## Zr3WRe5 (Cmcm), (401) surface
r2SCAN results
surface energy σ: 3.1 J/m2

## barium copper phosphide (Ba2CuP2) (No. 12), (100) surface
r²SCAN+rVV10 results
surface energy σ: 0.6 J/m2

## half-Heusler MgNiSb (No. 216), (331) surface, without spin polarization
r²SCAN+rVV10 results
surface energy σ: 1.3 J/m2

## manganese hafnium nitride (MnHfN2) (No. 33), (210) surface
r2SCAN results
surface energy σ: 1.8 J/m2

## VRu3 intermetallic (No. 194), (0001) surface
r2SCAN results
surface energy σ: 2.3 J/m2

## FePd13 (C2/m), (20-1) surface
r2SCAN results
surface energy σ: 1.6 J/m2

## potassium lithium lead oxide (K7LiPb8O12) (No. 146), (11-20) surface
r2SCAN results
surface energy σ: 0.5 J/m2

## TiTcSi (Pnma), (112) surface
r2SCAN results
surface energy σ: 2.2 J/m2

## Co4GaAl3 (Im-3m), (211) surface
r2SCAN results
surface energy σ: 2.5 J/m2

## Pb2Ru2O7 (Fd-3m), (211) surface
r2SCAN results
surface energy σ: 0.9 J/m2

## Y2MgNSe2F (No. 2), (-122) surface
r2SCAN results
surface energy σ: 0.6 J/m2

## TaNbCu2Al2 intermetallic (No. 38), (110) surface
r2SCAN results
surface energy σ: 2.3 J/m2

## Ni3Ga3Ge2 (R3m), (10-11) surface, no spin
r2SCAN results
surface energy σ: 1.2 J/m2

## tantalum tungsten nickel nitride (Ta3WNi2N) (No. 227), (111) surface, without spin polarization
r2SCAN results
surface energy σ: 2.9 J/m2

## Ti3Ru5B2 (P4/mbm), (210) surface
r2SCAN results
surface energy σ: 2.7 J/m2

## lead hafnium oxide (PbHf7O16) (No. 1), (010) surface
r2SCAN results
surface energy σ: 1.3 J/m2

## LaSc8Mg23 (P4/mmm), (110) surface
r2SCAN results
surface energy σ: 1.0 J/m2

## BiMg6RhSn10O30 (Cm), (010) surface
r2SCAN results
surface energy σ: 1.0 J/m2

## cesium copper scandium sulfide (CsCuSc2S4) (No. 10), (20-3) surface
r²SCAN+rVV10 results
surface energy σ: 0.5 J/m2

## CsScSeS (No. 160), (11-20) surface
r²SCAN+rVV10 results
surface energy σ: 0.5 J/m2

## La2Sc3O7 (C2/m), (010) surface
r2SCAN results
surface energy σ: 1.2 J/m2

## thulium telluride (Tm2Te3) (No. 70), (001) surface
r2SCAN results
surface energy σ: 0.4 J/m2

## YCdAsSe (No. 12), (11-3) surface
r²SCAN+rVV10 results
surface energy σ: 0.7 J/m2

## yttrium scandium sulfide (Y2ScS4) (No. 139), (100) surface
r2SCAN results
surface energy σ: 0.5 J/m2

## indium hafnium zirconium sulfide (InHf2ZrS6) (No. 8), (0001) surface
r²SCAN+rVV10 results
surface energy σ: 0.2 J/m2

## silver zinc tantalum oxide (AgZn7Ta16O48) (No. 8), (100) surface
r2SCAN results
remark: may be polar
surface energy σ: 1.1 J/m2

## Zn7Ge(SH)8Cl8 (No. 1), (101) surface
r2SCAN results
remark: perhaps lowered by a distortion
surface energy σ: 0.2 J/m2

## Ca3Sn2O7 (Pnma), (010) surface
r2SCAN results
surface energy σ: 0.9 J/m2

## scandium boride (ScB2) (No. 141), (110) surface
r2SCAN results
surface energy σ: 2.3 J/m2

## GaBAs2 (No. 122), (102) surface
r2SCAN results
surface energy σ: 0.9 J/m2

## calcium molybdenum oxide (Ca3MoO6) (No. 146), (0001) surface
r2SCAN results
surface energy σ: 0.9 J/m2

## TaNiRh intermetallic (No. 107), (112) surface, without spin polarization
r2SCAN results
surface energy σ: 2.5 J/m2